α-cristobalite SiO₂(101) at a surface fluorine coverage of 4.9 nm⁻², Cl atom (bonded to Hf; one of 4 alike) of intact adsorbed HfCl4, coverage = 0.61/nm2 by r2SCAN ΔSCF on r2SCAN+rVV10 geometries (remark: its lab check passed, but had no case like this) → Cl 2p3/2 core ionization energy (relative to the vacuum level of the surface with no adsorbate, calibrated using one experimental peak) 205.32 eV